Computed values

When K2RbBiF6 in R3 (under biaxial strain of +2% in the (11-20) plane) is calculated with MACE-MPA-0 (machine-learned potential), the volume per atom is 23 Å³ per atom.